Relaxed structures from a DFT study of these cases:
- solid C12H24B2O4 (SMILES CC1(C)OB(B2OC(C)(C)C(C)(C)O2)OC1(C)C); molecular crystal, an ordered model of a disordered crystal
- gaseous C12H24B2O4 (SMILES CC1(C)OB(B2OC(C)(C)C(C)(C)O2)OC1(C)C); an ordered model of a disordered crystal

They can include metastable forms, forms that only their symmetry keeps from distorting, and reference structures, such as a clean host or a free molecule. Many lattices were held, and may come from another functional.

The crystal (C12H24B2O4), relaxed in rev-vdW-DF2 with the lattice free:
{"group": "P2_1/c", "cell": {"a": 10.25, "b": 7.444, "c": 10.167, "beta": 109.9}, "sites": [["B", "4e", 0.0651, 0.5017, 0.0789], ["C", "4e", 0.1661, 0.5162, 0.4448], ["C", "4e", 0.187, 0.573, 0.3097], ["C", "4e", 0.2398, 0.734, 0.8203], ["C", "4e", 0.2706, 0.2447, 0.3044], ["C", "4e", 0.2729, 0.0633, 0.7527], ["C", "4e", 0.4204, 0.0043, 0.7721], ["H", "4e", 0.101, 0.6165, 0.473], ["H", "4e", 0.1156, 0.1157, 0.9352], ["H", "4e", 0.1638, 0.6436, 0.8404], ["H", "4e", 0.164, 0.1978, 0.2858], ["H", "4e", 0.2535, 0.6908, 0.7223], ["H", "4e", 0.2665, 0.5093, 0.5308], ["H", "4e", 0.319, 0.1556, 0.2478], ["H", "4e", 0.3288, 0.2326, 0.4173], ["H", "4e", 0.3395, 0.7184, 0.9067], ["H", "4e", 0.4221, 0.6249, 0.2205], ["H", "4e", 0.4702, 0.1052, 0.7256], ["H", "4e", 0.4826, 0.5085, 0.384], ["O", "4e", 0.0499, 0.5722, 0.1981], ["O", "4e", 0.1959, 0.0655, 0.6008]]}

A free molecule (2 B, 12 C, 24 H and 4 O atoms), relaxed in rev-vdW-DF2:
42
pbc="F F F"
H 0.901 3.366 0.331
H 1.992 4.304 -0.731
H 0.331 3.923 -1.262
H 2.259 1.557 -3.356
H 1.28 3.043 -3.335
H 2.995 3.107 -2.852
H 3.036 2.904 1.07
H 4.292 1.652 0.93
H 4.224 2.974 -0.263
H 2.89 -0.172 -1.968
H 4.267 0.969 -1.97
H 4.079 -0.208 -0.641
H -0.901 -3.366 -0.331
H -1.992 -4.304 0.731
H -0.331 -3.923 1.262
H -2.259 -1.557 3.356
H -1.28 -3.043 3.335
H -2.995 -3.107 2.852
H -3.036 -2.904 -1.07
H -4.292 -1.652 -0.93
H -4.224 -2.974 0.263
H -2.89 0.172 1.968
H -4.267 -0.969 1.97
H -4.079 0.208 0.641
O 0.505 1.339 -1.372
O 1.842 0.638 0.359
O -0.505 -1.339 1.372
O -1.842 -0.638 -0.359
B 0.617 0.52 -0.266
B -0.617 -0.52 0.266
C 1.202 3.538 -0.712
C 2.079 2.495 -2.815
C 3.613 2.3 0.358
C 3.535 0.452 -1.332
C -1.202 -3.538 0.712
C -2.079 -2.495 2.815
C -3.613 -2.3 -0.358
C -3.535 -0.452 1.332
C 1.666 2.24 -1.374
C 2.708 1.444 -0.514
C -1.666 -2.24 1.374
C -2.708 -1.444 0.514

A free molecule (2 B, 12 C, 24 H and 4 O atoms), relaxed in rev-vdW-DF2:
42
pbc="F F F"
H -0.474 -3.028 1.678
H 0.607 -3.779 2.889
H -0.424 -2.394 3.342
H 2.878 -0.732 3.162
H 1.571 -1.294 4.229
H 2.771 -2.458 3.613
H 1.142 -4.158 0.475
H 2.658 -3.848 -0.405
H 2.706 -4.202 1.341
H 4.135 -1.987 1.399
H 3.767 -1.671 -0.319
H 3.342 -0.458 0.915
H -1.049 0.583 -3.282
H -2.424 1.594 -3.819
H -2.717 -0.019 -3.114
H -3.763 2.137 -0.293
H -4.302 1.024 -1.573
H -3.934 2.721 -1.975
H -1.543 3.94 -2.979
H -0.257 2.752 -3.343
H 0.074 4.118 -2.251
H -1.818 2.904 0.689
H -2.318 4.172 -0.469
H -0.626 4.084 0.091
O 0.603 -0.58 1.798
O 1.177 -1.585 -0.188
O -1.805 0.393 -0.72
O 0.025 1.772 -0.89
B 0.468 -0.569 0.423
B -0.468 0.569 -0.423
C 0.185 -2.827 2.535
C 2.186 -1.56 3.358
C 2.133 -3.692 0.549
C 3.403 -1.537 0.711
C -2.084 0.878 -3.056
C -3.631 1.866 -1.349
C -0.688 3.387 -2.558
C -1.505 3.486 -0.19
C 1.285 -1.832 2.164
C 2.033 -2.203 0.838
C -2.195 1.466 -1.649
C -1.123 2.569 -1.352
